Computed values

crystal & functional & remark & jump rate per path along the easiest diffusion direction at 25 °C [s⁻¹] & jump rate per path along the easiest diffusion direction at 100 °C [s⁻¹] & jump rate per path along the easiest diffusion direction at 250 °C [s⁻¹] & jump rate per path along the easiest diffusion direction at 400 °C [s⁻¹] \\
\hline
single molybdenum adatom on the (100) surface of copper with quarter-monolayer sulfur coverage & transition-state theory on PBEsol with r2SCAN+rVV10's prefactor & not checked against measurements; the adatom is metastable, as it's lower once it enters or rearranges the surface; functionals disagree on its spin; the added element's arrangement is assumed & 0.0070 & 6.0 & 13000 & 930000 \\
single copper adatom on Ru(0001) whose surface layer is a quarter Ge & transition-state theory on PBEsol & not checked against measurements; the added element's arrangement is assumed & 1e+08 & 7.2e+08 & 6.7e+09 & 2.3e+10 \\